formula	case	method	remark	result
W substituting for Si at the (114)[1-10] symmetric tilt grain boundary in C11b WSi2	one antisite atom per 0.82 nm²	DFT-PBEsol	not checked against measurements; the fracture surfaces are metastable	Rice-Wang change in the work of separation per antisite atom (negative if embrittling) (antisite atom left where the cleavage finds it) 0.69 eV
Ru substituting for Al at the coincidence interface of RuAl(110) with N-terminated TiN(111)	one antisite atom per 1.64 nm², matched at 13:21 surface cells, rotated by 11.3°, TiN strained by 1.7% and -1.2%	DFT-PBEsol	the same calculation in r2SCAN missed its lab check; an idealized interface, with no sites tried inside the TiN	Rice-Wang change in the work of separation per antisite atom (negative if embrittling) (antisite atom on the RuAl fracture surface) 0.10 eV